PET-MAD-S 1.6 (machine-learned potential) gives Nb2Sn3Pb [Fdd2, No. 43] a bulk modulus of 90 GPa.